First-principles data

crystal  symmetry  case  theory  result
monoclinic B2N2Se  P2_1  -  r2SCAN  mass per unit volume 3.05 g/cm3; decomposition energy (negative if stable) 5 meV atom⁻¹; cohesive energy of the solid 6.00 eV per atom
tetragonal InNb3O6  P4/mmm  -  r2SCAN  mass per unit volume 5.97 g/cm3; decomposition energy (negative if stable) 217 meV atom⁻¹; cohesive energy of the solid 6.17 eV per atom; N(E_F) 0.20 per eV per atom
orthorhombic Zn2ZrO4  Pmn2_1  -  r2SCAN  mass per unit volume 5.54 g/cm3; decomposition energy (negative if stable) 44 meV atom⁻¹; cohesive energy of the solid 5.35 eV per atom
CuGa3O3  P63/m  no spin  r2SCAN  mass per unit volume 5.78 g/cm3; cohesive energy of the solid 4.01 eV per atom; N(E_F) 0.096 per eV per atom
cubic WCrTc2  Fm-3m  -  r2SCAN  mass per unit volume 12.42 g/cm3; decomposition energy (negative if stable) 45 meV atom⁻¹; cohesive energy of the solid 5.95 eV per atom; N(E_F) 0.80 per eV per atom
Ag3HgGaTe4  P-43m  -  r2SCAN+rVV10  mass per unit volume 6.94 g/cm3; decomposition energy (negative if stable) 169 meV atom⁻¹; cohesive energy of the solid 2.62 eV per atom; N(E_F) 0.59 per eV per atom
monoclinic Y2RuO7  Cm  -  r2SCAN+rVV10  mass per unit volume 4.53 g/cm3; decomposition energy (negative if stable) 84 meV atom⁻¹; cohesive energy of the solid 5.87 eV per atom; N(E_F) 0.17 per eV per atom
Mn3Ti5N5  P4/mmm  -  r2SCAN  mass per unit volume 5.78 g/cm3; decomposition energy (negative if stable) 40 meV atom⁻¹; cohesive energy of the solid 5.84 eV per atom; N(E_F) 0.45 per eV per atom